Simulation summary

| Compound | Space group | Method | Average net Bader charge per Zr atom [e] | Average net Bader charge per Zn atom [e] | Average net Bader charge per Ga atom [e] |
|---|---|---|---|---|---|
| Zr3Zn3Ga2 | Cmcm | DFT-r2SCAN | 1.36 | -0.76 | -0.90 |